First-principles data

According to RPBE//rev-vdW-DF2, the reaction Ru(cod)* + O* → Ru(cyclo[CCH2CH2CHCHCH2CH2CH])* + OH* on Ru(0001) (cod: 1,5-cyclooctadiene) has an activation barrier from the separately adsorbed reactants of 1.29 eV. According to RPBE//rev-vdW-DF2, the Mo(110) surface reaction step Al(CH<sub>3</sub>)<sub>2</sub>(s) + MoO<sub>2</sub>Br<sub>2</sub>(s) → Al(CH<sub>3</sub>)<sub>2</sub>Br(s) + MoO<sub>2</sub>Br(s), with (s) denoting an adsorbed surface species (remark: only an estimate, as no saddle converged; a reactant or product has no intact minimum) has an activation barrier from the separately adsorbed reactants of 0.44 eV.